Within r2SCAN, TlPdNb2O8 (thallium palladium niobium oxide) (P-1, no. 2) is found to have a volume per atom of 12.4 Å3/atom.
pseudobrookite-type CoTi2O5 was studied in r²SCAN+rVV10, where its magnetic moment equals 0.00 μ_B/atom.
Tl2ReBr6 (thallium rhenium bromide) (Fm-3m, no. 225) was studied in r2SCAN, where its ΔHf equals -0.75 eV/atom.
Within r²SCAN+D3, ordered ScSI0.5Cl0.5 (Pmm2, no. 25) is found to have a magnetic moment of 0.00 μ_B/atom.